First-principles data

ordered Hf0.5Zr0.5O2 [Pc], La substitutional on Hf paired with an O monovacancy, polar orthorhombic phase, Hf and Zr in alternate (001) planes, charge +2, spin 1/2, on the O site with 2 Hf and 1 Zr at a mean 2.11 Å, about C1 symmetry, nucleus: O with 2 Hf at 2.14 to 2.20 Å, 1 Zr at 2.28 Å and 1 O at 2.33 Å, with the most spin by PBEsol on HSE06 geometries (remark: the defect's images may have set the spin's place) => ¹⁷O A_iso -28.9 MHz, anisotropic ¹⁷O hyperfine coupling constant b (A∥ = a + 2b) -74.4 MHz, ¹⁷O quadrupole coupling constant -6.81 MHz, Voronoi atomic spin population ρ 0.484 electrons
magnesia, Al substitutional on Mg paired with a Mg monovacancy, charge 0, spin 1/2, about Cs symmetry, nucleus: O with 6 Mg at 2.08 to 2.16 Å, 2.92 Å from the atom with the most spin, mean of 2 alike by HSE06 (remark: HSE06, which gave the structure, may spread the hole too far; its structure isn't quite that of the measured centre) => ¹⁷O A_iso -2.30 MHz, anisotropic ¹⁷O hyperfine coupling constant b (A∥ = a + 2b) -5.23 MHz, ¹⁷O quadrupole coupling constant -0.71 MHz, EFG asymmetry parameter η 0.46, Voronoi atomic spin population ρ 0.029 electrons, local s-channel spin population (PAW-sphere projection) 0.001 electrons
hafnon (hafnium orthosilicate), La substitutional on Hf, charge 0, spin 1/2, about C1 symmetry, nucleus: O with 1 Si at 1.65 Å and 1 Hf at 2.09 Å, with the most spin by PBEsol on HSE06 geometries (remark: the defect's images may have set the spin's place) => ¹⁷O A_iso -31.5 MHz, anisotropic ¹⁷O hyperfine coupling constant b (A∥ = a + 2b) -67.9 MHz, ¹⁷O quadrupole coupling constant -6.14 MHz, Voronoi atomic spin population ρ 0.425 electrons
hexagonal lanthanum(III) oxide, Sc substitutional on La, charge +1, spin 1/2, about Cs symmetry, nucleus: O with 5 La at 2.74 to 2.80 Å and 6 O at 3.00 to 3.13 Å, with the most spin by r2SCAN on HSE06 geometries (remark: in a test radical the isotropic part was over 25% off the all-electron value) => ¹⁷O A_iso -82.3 MHz, anisotropic ¹⁷O hyperfine coupling constant b (A∥ = a + 2b) -109 MHz
α-Al2O3 [R-3c], F on O's site next to Zn on Al's site, charge +1, spin 1/2, about C1 symmetry, nucleus: O with 4 Al at 1.87 to 2.03 Å, 2.51 Å from the atom with the most spin by r2SCAN on HSE06 geometries (remark: in a test radical the isotropic part was over 25% off the all-electron value) => ¹⁷O A_iso -18.9 MHz, anisotropic ¹⁷O hyperfine coupling constant b (A∥ = a + 2b) -21.2 MHz
rutile stannic oxide, Mn substitutional on Sn, charge 0, spin 3/2, about D2h symmetry, nucleus: O with 3 Sn at 2.05 to 2.07 Å, 3.8 Å from the atom with the most spin, mean of 4 alike by PBEsol on HSE06 geometries => ¹⁷O A_iso -1.84 MHz, anisotropic ¹⁷O hyperfine coupling constant b (A∥ = a + 2b) -0.35 MHz, ¹⁷O quadrupole coupling constant 6.47 MHz, Voronoi atomic spin population ρ 0.007 electrons
rutile titania, Os substitutional on Ti, charge 0, spin 1, about D2h symmetry, nucleus: O with 3 Ti at 1.90 to 1.99 Å, 5.39 Å from the atom with the most spin, mean of 4 alike by PBEsol on HSE06 geometries => ¹⁷O A_iso -0.24 MHz, anisotropic ¹⁷O hyperfine coupling constant b (A∥ = a + 2b) -0.31 MHz, Voronoi atomic spin population ρ 0.004 electrons
sinoite (disilicon dinitride oxide), F substitutional on O paired with O on the N site, charge +1, spin 1/2, about C1 symmetry, nucleus: O with 2 Si at 1.60 to 1.64 Å, 3.51 Å from the atom with the most spin by r2SCAN on HSE06 geometries (remark: this charge is never the stable one; in a test radical the isotropic part was over 25% off the all-electron value) => ¹⁷O A_iso -3.21 MHz, anisotropic ¹⁷O hyperfine coupling constant b (A∥ = a + 2b) -1.87 MHz